With r2SCAN + T-matrix and Boltzmann transport, we obtain for Li substituting for Zn (Li_Zn) in indium gallium zinc oxide in R3m (ordered approximant, net defect charge -1 e, 1×10²⁶ defects/m³, e-ph scattering omitted) (remark: this method missed its lab check on dopants that give free carriers; the real, disordered material conducts heat much less well) an average phonon-defect scattering rate at 0.5 THz due to the mass difference only of 0.0040 ns⁻¹, an average phonon-defect scattering rate at 1 THz due to the mass difference only of 0.063 ns⁻¹, an average phonon-defect scattering rate at 1.5 THz due to the mass difference only of 0.31 ns⁻¹, an average phonon-defect scattering rate at 2 THz due to the mass difference only of 1.1 ns⁻¹, an average phonon-defect scattering rate at 3 THz due to the mass difference only of 11 ns⁻¹ and an average phonon-defect scattering rate at 4 THz due to the mass difference only of 26 ns⁻¹.

With transition-state theory on optB88-vdW//r2SCAN+rVV10, we obtain for the reaction [C8H11O2Si]* + Mo(CO)6 → [C8H11O2Si]Mo(CO)5* + CO at a full inhibitor layer of trimethoxy(phenyl)silane (bound by SiPh(OMe)3 + H* → SiC8H11O2* + CH4O; 2.1 per nm²) on amorphous SiO2 with 4.1 OH per nm² (1.45 nm² cell, gas at 10 Pa) (remark: not checked against measurements; one patch of a glass that a learned potential made; the slab has a lower form; with estimated vibrations) an E_a(from adsorbed state, 250 °C) in the Arrhenius rate law of 1.21 eV, a log10 of the forward rate constant from the adsorbed state (s⁻¹) at 250 °C of 1.4, a log10 of the rate constant of the reverse reaction in s⁻¹ at 250 °C of 8.2, a −k_B d ln k_des/d(1/T) of the gaseous product at 250 °C of 0.21 eV, a log10(k_des/s⁻¹) of the gaseous product at 250 °C of 11.5 and a base-10 logarithm of the reactive sticking coefficient, 250 °C of -8.3.